First-principles data

Task: estimate the r2SCAN meta-GGA result for ordered Cs₀.₅Na₀.₅LiSnS₂ (Cm, monoclinic).
Answer: ΔH_f -1.0 eV/atom

Task: estimate the r2SCAN+SOC result for Ge₂Mo₅Ti (P-4m2, tetragonal).
Answer: ΔH_f -0.3 eV/atom

Task: estimate the MS2 result for O₄Sc₄Ti (I4/m, tetragonal) (remark: doubtful: it includes the strain energy of another functional's geometry).
Answer: ΔH_f -2.7 eV/atom

Q: What does DFT (PBEsol) give for AgCu₅Ta₂ (P4/mmm, tetragonal)?
A: The ΔH_f is 0.1 eV/atom.

Task: estimate the DFT (PBEsol) result for C₂HfSiTa₂ (I4mm, tetragonal).
Answer: ΔH_f -0.4 eV/atom

Task: estimate the r2SCAN meta-GGA result for AgAlTe₂ (P4₂/m, tetragonal).
Answer: ΔH_f -0.4 eV/atom

Task: estimate the DFT-LDA result for PdCuSc2 (Fm-3m).
Answer: ΔH_f -0.6 eV/atom

Q: What does HSE06 hybrid DFT give for Ba₂CrO₆Te (Fm-3m, cubic)?
A: The ΔH_f is -2.1 eV/atom.

Q: What does r2SCAN meta-GGA give for AgAu₃Cs₆I₂ (I4mm, tetragonal)?
A: The ΔH_f is -0.8 eV/atom.

Q: What does DFT (PBEsol) give for ordered Al₀.₂Sc₀.₄In₀.₄N (Imm2, orthorhombic)?
A: The ΔH_f is -0.9 eV/atom.

Task: estimate the r2SCAN meta-GGA result for PtCu2Al (Pmm2).
Answer: ΔH_f -0.5 eV/atom

Task: estimate the TPSS result for Cu₆SbSn (Fm-3m, cubic).
Answer: ΔH_f 0.0 eV/atom

Q: What does RPA@r2SCAN give for Pb₂Pt (Fm-3m, cubic)?
A: The ΔH_f is -0.2 eV/atom.

Task: estimate the DFT (PBEsol) result for GaMg₄Ni (I422, tetragonal).
Answer: ΔH_f -0.2 eV/atom

Task: estimate the r2SCAN meta-GGA result for Br₆Na₂SnSr (R3, rhombohedral).
Answer: ΔH_f -1.8 eV/atom

Task: estimate the BEEF-vdW result for In2PSb (I-42d).
Answer: ΔH_f -0.1 eV/atom

Q: What does r2SCAN meta-GGA give for Cu₃Ni₂Zn (P6/mmm, hexagonal)?
A: The ΔH_f is 0.1 eV/atom.

Task: estimate the r2SCAN meta-GGA result for Ga₂NbSb₂Zr (P4mm, tetragonal).
Answer: ΔH_f -0.4 eV/atom

Q: What does DFT (PBEsol) give for Al₃CuGa₂Mg₃ (P-62m, hexagonal)?
A: The ΔH_f is -0.2 eV/atom.

Q: What does DFT-LDA give for GaGeMo₆ (Pm-3, cubic)?
A: The ΔH_f is -0.2 eV/atom.

Task: estimate the r2SCAN meta-GGA result for Mg5TiGa2 (C222).
Answer: ΔH_f 0.0 eV/atom

Task: estimate the MS-B86bl result for GaO₄V (Cmcm, orthorhombic).
Answer: ΔH_f -2.0 eV/atom

Task: estimate the HSE06 hybrid DFT result for Mg2HgZn5Te8 (P3m1).
Answer: ΔH_f -0.7 eV/atom

Task: estimate the SevenNet-l3i5 (machine-learned potential) result for HfPtNiAl (F-43m).
Answer: ΔH_f -0.9 eV/atom